{"compound": "wurtzite ZnO", "space_group": "P63mc", "system": "Li on Zn's site next to Na on Zn's site, charge -1, spin 1/2, about C1 symmetry, nucleus: Na with 4 O at 2.15 to 2.28 Å, part of the defect, 2.28 Å from the atom with the most spin", "method": "DD-PBE0 on HSE06 geometries", "remark": "the isotropic part lacks core polarization", "isotropic ²³Na hyperfine coupling a [MHz]": -0.61, "axial ²³Na hyperfine coupling b (A∥ = a + 2b) [MHz]": 6.45}
{"compound": "cubic diamond (C)", "system": "substitutional Na dopant, charge -2, spin 1/2, about C3v symmetry, nucleus: Na with 12 C at 1.86 to 2.57 Å, part of the defect, 1.86 Å from the atom with the most spin", "method": "r2SCAN on HSE06 geometries", "remark": "the isotropic part lacks core polarization", "isotropic ²³Na hyperfine coupling a [MHz]": -10.3, "axial ²³Na hyperfine coupling b (A∥ = a + 2b) [MHz]": 37.4}